Simulation summary

RuAl (Pm-3m), free-standing 0.96 nm diameter [111] nanowire, 28 atoms per repeat, as Al14Ru14
functional: RPBE on rescaled r²SCAN geometries
remark: functionals differ widely on its moments
N(EF): 1.09 states/(eV atom)